{"compound": "cubic CaF2 (111)/rhombohedral SbI3 (0001) interface", "method": "r2SCAN+rVV10", "work of separation [J/m²]": 0.207, "shortest distance across [Å]": 3.21, "interface dipole [eV]": 0.0752}
{"compound": "cubic BaF2 (110)/rhombohedral GeTe (11-20) interface", "method": "r2SCAN+rVV10", "work of separation [J/m²]": 0.275, "shortest distance across [Å]": 2.89, "interface dipole [eV]": -0.874}
{"compound": "tetragonal Be2GeO4", "space_group": "I-42d, No. 122", "method": "PBEsol", "density [g/cm³]": 4.22, "energy above competing phases [meV/atom]": 60, "measured": "Be2GeO4 (R-3): density = 3.868 g/cm³"}
{"compound": "cubic Cu (100)/cubic SrO (100) interface", "method": "r2SCAN+rVV10", "remark": "this method failed a lab check: work of separation", "work of separation [J/m²]": 0.921}
{"compound": "interface of GaPSb (Sb content 68.75%) with InAlP (In content 6.25%) on a (110) In0.082Ga0.918As substrate", "method": "HSE06+SOC", "electron barrier from the first layer into the second [eV]": -0.121, "hole barrier from the first layer into the second [eV]": 1.61, "computed first layer's gap [eV]": 0.518, "computed second layer's gap [eV]": 2.01}
{"compound": "orthorhombic ScAlO3 (110)/rhombohedral Th3N4 (0001) interface", "method": "r2SCAN+rVV10", "work of separation [J/m²]": 1.54, "shortest distance across [Å]": 1.89, "interface dipole [eV]": 0.0307}
{"compound": "tetragonal ordered CaHf0.5Zr0.5O3", "space_group": "P4_2/n, No. 86", "system": "(110) slab", "method": "r2SCAN", "surface energy [J/m2]": 1.38}
{"compound": "P63/mmc Ti(10-10) on Fm-3m SrPo(100)", "method": "r2SCAN+rVV10", "remark": "this method failed a lab check: work of separation", "work of separation [J/m²]": 1.47}
{"compound": "cubic SnTe (100)/cubic Ge (100) interface", "method": "r2SCAN+rVV10", "work of separation [J/m²]": 0.916, "shortest distance across [Å]": 2.67, "interface dipole [eV]": -0.276}
{"compound": "Cr3Si contact on GaP (110)", "method": "r2SCAN", "interface energy [J/m²]": 2.00}
{"compound": "rhombohedral Bi4Se3 (0001)/tetragonal GeO2 (100)", "method": "r2SCAN+rVV10 with HSE06 band edges", "remark": "this method failed a lab check: a barrier's change between two metals on one substrate", "electron barrier [eV]": -0.109, "hole barrier [eV]": 3.86}
{"compound": "PbTiO3/K0.5Na0.5SbO3 on Ba0.5Pb0.5TiO3(001)", "method": "a dielectric-dependent hybrid+SOC", "hole barrier from the first layer into the second [eV]": 1.68, "computed first layer's gap [eV]": 2.42, "computed second layer's gap [eV]": 2.16}